Crystal	Space group	System	Theory	Remark	Result
Cu2GeMgSeTe3	Cm	-	DFT (PBEsol)	-	cell volume per atom 26.4 Å^3/atom
BeCN2	I-4m2	-1% uniaxial strain along [001]	r2SCAN+D3(BJ)	-	theoretical energy band gap 4.14 eV
Ba4MgTe5	R-3m	-	r2SCAN meta-GGA	-	theoretical min. direct gap 2.338 eV
C4Mo2SiTa	P3m1	-	HSE06 hybrid DFT	-	cell volume per atom 12.1 Å^3/atom
I6IrLiRb2	P-3m1	at 4 gigapascals	HSE06 hybrid DFT	-	theoretical min. direct gap 2.317 eV
TaTiZn	P4/nmm	-	HSE06 hybrid DFT	doubtful: it includes the strain energy of another functional's geometry	ΔE_f -0.05 eV/atom
SnGe3	R-3m	+2% uniaxial strain along [11-20]	r2SCAN meta-GGA	without LO-TO splitting	highest Γ-point phonon frequency 277 cm⁻¹
CuHf2Zr	P4/mmm	-	r2SCAN meta-GGA	-	electron-phonon resistivity at 300 K 48.1 uOhm cm